DFT results

LuGa3(NO2)4(NO3)16 in I-4; HSE06+D3; enthalpy of formation: -0.5 eV atom⁻¹
Eu2CuH6 in Fm-3m, #225; r²SCAN; total magnetic moment per atom: 0.0 μB per atom
Hg2BeTe3 in Cmc2_1, #36; r2SCAN+rVV10; donor level depth EC − ED (hydrogenic model): 4.2 meV; donor Bohr radius: 107.1 Å; static dielectric constant for point-charge screening: 15.9
TiMn2Al5 in I4/mmm, #139, temperature: 1600; PET-OMat, by classical dynamics; average coefficient of linear thermal expansion between 300 K and 1600 K from MD simulations using a universal machine-learning potential: 15.3 10⁻⁶/K
Pd6Ag5Sn in Pmmm; r²SCAN; total magnetic moment per atom: 0.0 μB per atom
Co7InN2(311) slab in Fm-3m, #225; r²SCAN; surface energy γ: 1.8 J m⁻²
RbPdCd3(010) slab in Imma, #74; r²SCAN; work function φ: 2.2 eV
ZrAl2Si(111) slab in I-4m2, #119; r²SCAN; work function φ: 4.1 eV
Ti7MoN8 in Fm-3m, #225; r²SCAN; total magnetic moment per atom: 0.0 μB per atom
CrSn8Ge7F48 in Fmmm, #69; PBEsol; enthalpy of formation: -2.4 eV atom⁻¹
Ni5ZrO4(BO3)2 in Pmc2_1, #26; r2SCAN+U (remark: the magnetic order is undecided); largest local moment: 1.67 μB; net magnetization: 0.13 T; energy of the lowest non-ferromagnetic order relative to the ferromagnetic state: -18 meV per magnetic atom
PbSnTe2 in R-3m, (10-11) surface; r²SCAN; surface energy γ: 0.2 J m⁻²